Calculated properties

formula, case, theory, remark, result
lithium–carbon neutral-atom pair in isolation, "state: lowest found, energy reference: free atoms", scalar-relativistic MP2, not checked against measurements, interaction energy (0.05 Å apart) 3906.6 eV; interaction energy (0.07 Å apart) 2527.9 eV; interaction energy (0.1 Å apart) 1550.2 eV; interaction energy (0.125 Å apart) 1121.7 eV; interaction energy (0.15 Å apart) 848.8 eV; interaction energy (0.2 Å apart) 524.5 eV
xenon–platinum neutral-atom pair in isolation, "state: lowest found, energy reference: free atoms", scalar-relativistic PBE0, not checked against measurements, interaction energy (0.9 Å apart) 544.6 eV; interaction energy (1 Å apart) 344.4 eV; interaction energy (1.1 Å apart) 218.5 eV